{"compound": "surface step AlH(CH3)2I* + Cu* → Al(CH3)2I* + CuH* on the Al/Cu-terminated (101) surface of θ-CuAl2", "method": "rev-vdW-DF2", "remark": "further bonds break past the saddle", "breaking Al-H bond distance at the TS [Å]": 2.55, "forming H-Cu bond distance at the TS [Å]": 2.00, "rigid-slab imaginary frequency at the first-order saddle point, given as a positive number [cm⁻¹]": 612, "q_Bader(ads) at the TS [e]": -1.38, "ZPE correction to the forward barrier [eV]": -0.06}